Simulation summary

| formula | case | functional | remark | result |
|---|---|---|---|---|
| polar o-Hf0.5Zr0.5O2 with 3.12% of the cations replaced by Sr and 1.56% of the O sites left vacant as compensation | (111) film, +3% biaxial strain, one Zr16Hf15SrO63 SQS | DFT-PBEsol | not checked against measurements | mean static permittivity (at fixed strain) 30.6; static permittivity normal to the film (at fixed strain) 29.8; mean optical permittivity 5.24; static permittivity along the long axis a (at fixed strain) 24.2; static permittivity along b (at fixed strain) 32.2; static permittivity along the polar axis c (at fixed strain) 35.5 |
| polar orthorhombic (Pca21) ZrO2 with La on 6.25% of the cation sites and compensating vacancies on 1.56% of the O sites | (111) film at 0% biaxial strain, one quasi-random Zr30La2O63 cell | r²SCAN+rVV10 | not checked against measurements | mean static permittivity (at fixed strain) 26.2; static permittivity normal to the film (at fixed strain) 26.5; mean optical permittivity 5.01; static permittivity along the long axis a (at fixed strain) 22.4; static permittivity along b (at fixed strain) 27.3; static permittivity along the polar axis c (at fixed strain) 29.1 |
| polar o-ZrO2 with 6.25% of the cations replaced by Sc and 1.56% of the O sites left vacant as compensation | (001) film, +3% biaxial strain, one Zr30Sc2O63 SQS | DFT (LDA) | not checked against measurements | mean static permittivity (at fixed strain) 27.8; static permittivity normal to the film (at fixed strain) 28.5; mean optical permittivity 5.44; static permittivity along the long axis a (at fixed strain) 23.1; static permittivity along b (at fixed strain) 31.7; static permittivity along the polar axis c (at fixed strain) 28.5 |
| Ruddlesden-Popper Sr2TiO4 | (001) film clamped to the lattice of SrMoO3, space group Fmm2, the ideal Ruddlesden-Popper cell's axes a ≤ b, single domain at 0 K and fixed strain | r²SCAN+rVV10 with PBEsol's Born charges and ε∞ | this method missed its lab check; functionals disagree on how polar it is; the cell is polar, so this may be a frozen ferroelectric's response | mean static permittivity 427; static permittivity normal to the film 17.0; static permittivity along a 630; static permittivity along b 630; static permittivity along c 17.0 |
| polar o-Hf0.5Zr0.5O2 with 12.5% of the cations replaced by Gd and 3.12% of the O sites left vacant as compensation | (001) film, -2% biaxial strain, one Hf14Zr14Gd4O62 SQS | DFT (LDA) | not checked against measurements | mean static permittivity (at fixed strain) 25.2; static permittivity normal to the film (at fixed strain) 31.0; mean optical permittivity 5.19; static permittivity along the long axis a (at fixed strain) 20.8; static permittivity along b (at fixed strain) 23.7; static permittivity along the polar axis c (at fixed strain) 31.0 |
| polar orthorhombic (Pca21) Hf0.5Zr0.5O2 with V on 12.5% of the cation sites and compensating vacancies on 3.12% of the cation sites | stress-free, one quasi-random Zr14Hf13V4O64 cell | r²SCAN+rVV10 | linear only in small fields | mean static permittivity (at fixed strain) 34.9; static permittivity along the long axis a (at fixed strain) 26.2; static permittivity along b (at fixed strain) 31.0; static permittivity along the polar axis c (at fixed strain) 47.4 |
| perovskite SrTiO3 with 2 Y for Sr and 1 Sr vacancy in 4 formula units | lowest arrangement found, stress-free, space group Pm, pseudocubic axes a ≤ b ≤ c, single domain at 0 K and fixed strain | r²SCAN+rVV10 with PBEsol's Born charges and ε∞ | this method missed its lab check; the cell is polar, so this may be a frozen ferroelectric's response; omits the quantum motion that keeps real SrTiO3 non-polar | mean static permittivity 55.9; static permittivity along a 51.8; static permittivity along b 32.7; static permittivity along c 83.1 |
| monoclinic P21/c ZrO2 co-doped with In (12.5%) and Ta (12.5%) on the cation sublattice | zero external stress, random alloy modelled by one Zr24In4Ta4O64 SQS | DFT (r2SCAN) | - | mean static permittivity (at fixed strain) 20.6; lowest principal static permittivity (at fixed strain) 16.6; middle principal static permittivity (at fixed strain) 21.8; highest principal static permittivity (at fixed strain) 23.4 |
| In/Nb co-doped tetragonal HfO2 (P42/nmc) with 3.12% In and 3.12% Nb on the cation sites | zero external stress, random alloy modelled by one Hf30InNbO64 SQS | DFT-PBEsol | the same calculation in r2SCAN+rVV10 missed its lab check; functionals disagree widely | mean static permittivity (at fixed strain) 95.0; lowest principal static permittivity (at fixed strain) 18.2; middle principal static permittivity (at fixed strain) 124.5; highest principal static permittivity (at fixed strain) 142.2 |
| polar orthorhombic (Pca21) Hf0.75Zr0.25O2 with Sr on 3.12% of the cation sites and compensating vacancies on 1.56% of the O sites | stress-free, one quasi-random Hf23Zr8SrO63 cell | DFT (r2SCAN) | - | mean static permittivity (at fixed strain) 22.7; static permittivity along the long axis a (at fixed strain) 20.2; static permittivity along b (at fixed strain) 24.0; static permittivity along the polar axis c (at fixed strain) 24.0 |
| perovskite SrHfO3 with 2 Nb for Hf and 1 Sr vacancy in 8 formula units | lowest arrangement found, stress-free, space group P1, pseudocubic axes a ≤ b ≤ c, single domain at 0 K and fixed strain | DFT (LDA) | the same calculation in r2SCAN+rVV10 missed its lab check; the cell is polar, so this may be a frozen ferroelectric's response | mean static permittivity 39.2; static permittivity along a 39.8; static permittivity along b 40.5; static permittivity along c 37.2 |
| Ge-doped rutile TiO2 (1 Ge replacing Ti in 8 formula units) | film orientation: (101), in-plane lattice: clamped to RuO2, space group: P-1, axes: ideal rutile cell, single domain, temperature: 0 K, fixed strain | DFT-PBEsol | the same calculation in r2SCAN+rVV10 missed its lab check; undoped rutile TiO2 comes out much too soft | mean static permittivity 137; static permittivity normal to the film 175; static permittivity along a 136; static permittivity along b 107; static permittivity along c 169 |
| perovskite SrHfO3 with 1 Mg and 2 Nb both substituting for Hf per 8 formula units | lowest arrangement found, stress-free, space group P-1, pseudocubic axes a ≤ b ≤ c, single domain at 0 K and fixed strain | r²SCAN+rVV10 with PBEsol's Born charges and ε∞ | this method missed its lab check | mean static permittivity 35.2; static permittivity along a 37.3; static permittivity along b 34.9; static permittivity along c 33.2 |
| perovskite-type CaZrO3 | (001) film, +2% epitaxial strain, P21/m phase, pseudocubic a ≤ b, monodomain, at constant strain and T = 0 K | r²SCAN+rVV10 with PBEsol's Born charges and ε∞ | not checked against measurements | mean static permittivity 56.2; static permittivity normal to the film 26.5; static permittivity along a 43.2; static permittivity along b 98.9; static permittivity along c 26.5 |
| tetragonal ZrO2 in P42/nmc with Ge on 12.5% of cation sites, dopants filling adjacent cation planes in sequence, normal to c of the polar phase | σ = 0, Zr28Ge4O64 supercell | DFT (r2SCAN) | the same calculation in r2SCAN+rVV10 missed its lab check; the tetragonal cell is distorted, and is tetragonal only on average | mean static permittivity (at fixed strain) 36.6; lowest principal static permittivity (at fixed strain) 18.7; middle principal static permittivity (at fixed strain) 42.9; highest principal static permittivity (at fixed strain) 48.3 |
| polar orthorhombic (Pca21) Hf0.5Zr0.5O2 with Ti on 6.25% of the cation sites | (001) film at -1% biaxial strain, one quasi-random Hf15Zr15Ti2O64 cell | r²SCAN+rVV10 | not checked against measurements | mean static permittivity (at fixed strain) 23.9; static permittivity normal to the film (at fixed strain) 25.2; mean optical permittivity 5.03; static permittivity along the long axis a (at fixed strain) 20.9; static permittivity along b (at fixed strain) 25.6; static permittivity along the polar axis c (at fixed strain) 25.2 |
| polar orthorhombic (Pca21) Hf0.5Zr0.5O2 with uncompensated vacancies on 6.25% of the O sites | stress-free, one quasi-random Hf16Zr16O60 cell | DFT-PBEsol | not checked against measurements | mean static permittivity (at fixed strain) 24.1; mean optical permittivity 6.36; static permittivity along the long axis a (at fixed strain) 21.9; static permittivity along b (at fixed strain) 26.3; static permittivity along the polar axis c (at fixed strain) 24.1 |
| tetragonal (P42/nmc) Hf0.5Zr0.5O2 with uncompensated vacancies on 1.56% of the O sites | stress-free, one quasi-random Hf16Zr16O63 cell | hybrid DFT (HSE06) | the same calculation in r2SCAN+rVV10 missed its lab check; functionals disagree widely | mean static permittivity (at fixed strain) 62.9; lowest principal static permittivity (at fixed strain) 18.0; middle principal static permittivity (at fixed strain) 85.2; highest principal static permittivity (at fixed strain) 85.6 |
| O-deficient t-Hf0.5Zr0.5O2 (P42/nmc) with 4.69% of O sites vacant and uncompensated | zero external stress, random alloy modelled by one Hf16Zr16O61 SQS | DFT (LDA) | the same calculation in r2SCAN+rVV10 missed its lab check | mean static permittivity (at fixed strain) 46.8; lowest principal static permittivity (at fixed strain) 19.9; middle principal static permittivity (at fixed strain) 58.4; highest principal static permittivity (at fixed strain) 62.2 |
| polar orthorhombic (Pca21) Hf0.5Zr0.5O2 with Dy on 6.25% of the cation sites and compensating vacancies on 1.56% of the O sites | stress-free, one quasi-random Hf15Zr15Dy2O63 cell | r²SCAN+rVV10 | - | mean static permittivity (at fixed strain) 22.9; static permittivity along the long axis a (at fixed strain) 19.9; static permittivity along b (at fixed strain) 24.1; static permittivity along the polar axis c (at fixed strain) 24.7 |
| tellurium-doped ZrO2 in the polar Pca2_1 phase, Te on 3.12% of cation sites | zero external stress, random alloy modelled by one Zr31TeO64 SQS | r²SCAN+rVV10 | - | mean static permittivity (at fixed strain) 25.6; static permittivity along the long axis a (at fixed strain) 22.8; static permittivity along b (at fixed strain) 27.6; static permittivity along the polar axis c (at fixed strain) 26.6 |
| P21/c ZrO2 with 3.12% of the cations replaced by Zn, charge-balanced by O vacancies at 1.56% site concentration | zero external stress, random alloy modelled by one Zr31ZnO63 SQS | hybrid DFT (HSE06) | - | mean static permittivity (at fixed strain) 19.2; lowest principal static permittivity (at fixed strain) 16.4; middle principal static permittivity (at fixed strain) 19.9; highest principal static permittivity (at fixed strain) 21.2 |
| Sn:HfO2, monoclinic P21/c, with Sn on 3.12% of cation sites and uncompensated V_O on 1.56% of O sites | zero external stress, random alloy modelled by one Hf31SnO63 SQS | DFT (LDA) | not checked against measurements | mean static permittivity (at fixed strain) 18.2; mean optical permittivity 5.12; lowest principal static permittivity (at fixed strain) 14.9; middle principal static permittivity (at fixed strain) 19.0; highest principal static permittivity (at fixed strain) 20.7 |
| t-ZrO2:La (P42/nmc) with 12.5% La on the cation sublattice and 3.12% charge-compensating V_O on the O sublattice | epitaxially strained to the (001) plane of the polar phase at +2% biaxial strain, in its own lowest-energy orientation, single Zr28La4O62 SQS | DFT-PBEsol | the same calculation in r2SCAN+rVV10 missed its lab check; the tetragonal cell is distorted, and is tetragonal only on average | mean static permittivity (at fixed strain) 33.4; static permittivity normal to the film (at fixed strain, with its fourfold axis in the film's plane) 38.3; lowest principal static permittivity (at fixed strain) 25.1; middle principal static permittivity (at fixed strain) 33.9; highest principal static permittivity (at fixed strain) 41.2 |
| P21/c monoclinic phase of Hf0.5Zr0.5O2 with Ge dopants occupying 6.25% of cation sites | epitaxially strained to the (001) plane of the polar phase at -3% biaxial strain, in its own lowest-energy orientation, single Hf15Zr15Ge2O64 SQS | DFT (LDA) | not checked against measurements | mean static permittivity (at fixed strain) 17.7; static permittivity normal to the film (at fixed strain, with its long axis along the film's normal and its twofold axis in the film's plane) 15.1; mean optical permittivity 5.16; lowest principal static permittivity (at fixed strain) 14.9; middle principal static permittivity (at fixed strain) 18.5; highest principal static permittivity (at fixed strain) 19.7 |
| monoclinic P21/c ZrO2 co-doped with Sc (3.12%) and Ta (3.12%) on the cation sublattice | zero external stress, random alloy modelled by one Zr30ScTaO64 SQS | DFT (LDA) | - | mean static permittivity (at fixed strain) 19.6; lowest principal static permittivity (at fixed strain) 16.0; middle principal static permittivity (at fixed strain) 20.5; highest principal static permittivity (at fixed strain) 22.5 |
| rutile-type TiO2 incorporating 1 Mg on the Ti sublattice and 1 Mg in the interstices per 8 formula units | lowest-energy arrangement identified, unstressed, P1, a ≤ b in the ideal rutile setting, single-domain constant-strain response at 0 K | DFT-PBEsol | the same calculation in r2SCAN+rVV10 missed its lab check; undoped rutile TiO2 comes out much too soft | mean static permittivity 38.0; static permittivity along a 29.5; static permittivity along b 30.3; static permittivity along c 54.3 |
| P21/c monoclinic phase of HfO2 with Ce dopants occupying 12.5% of cation sites | epitaxially strained to the (001) plane of the polar phase at +2% biaxial strain, in its own lowest-energy orientation, single Hf28Ce4O64 SQS | r²SCAN+rVV10 | not checked against measurements | mean static permittivity (at fixed strain) 19.4; static permittivity normal to the film (at fixed strain, with its long axis in the film's plane and its twofold axis in the film's plane) 21.9; mean optical permittivity 4.81; lowest principal static permittivity (at fixed strain) 16.8; middle principal static permittivity (at fixed strain) 19.4; highest principal static permittivity (at fixed strain) 21.9 |
| polar o-ZrO2 with 6.25% of the cations replaced by Lu and 1.56% of the O sites left vacant as compensation | zero external stress, random alloy modelled by one Zr30Lu2O63 SQS | DFT (LDA) | - | mean static permittivity (at fixed strain) 24.5; static permittivity along the long axis a (at fixed strain) 20.9; static permittivity along b (at fixed strain) 26.0; static permittivity along the polar axis c (at fixed strain) 26.7 |
| t-Hf0.5Zr0.5O2:Sc (P42/nmc) with 12.5% Sc on the cation sublattice and 3.12% charge-compensating V_O on the O sublattice | zero external stress, random alloy modelled by one Hf14Zr14Sc4O62 SQS | DFT (LDA) | the same calculation in r2SCAN+rVV10 missed its lab check | mean static permittivity (at fixed strain) 35.8; lowest principal static permittivity (at fixed strain) 22.0; middle principal static permittivity (at fixed strain) 40.2; highest principal static permittivity (at fixed strain) 45.2 |
| perovskite-type SrSnO3 | single-domain (001) film, 0% biaxial epitaxial strain, Pnma, apc ≤ bpc, at 0 K and constant strain | DFT (LDA) | not checked against measurements | mean static permittivity 16.1; static permittivity normal to the film 15.7; static permittivity along a 15.6; static permittivity along b 17.0; static permittivity along c 15.7 |
| polar o-HfO2 with 12.5% of the cations replaced by Y and 3.12% of the O sites left vacant as compensation | zero external stress, random alloy modelled by one Hf28Y4O62 SQS | DFT (r2SCAN) | - | mean static permittivity (at fixed strain) 22.2; static permittivity along the long axis a (at fixed strain) 19.3; static permittivity along b (at fixed strain) 22.8; static permittivity along the polar axis c (at fixed strain) 24.5 |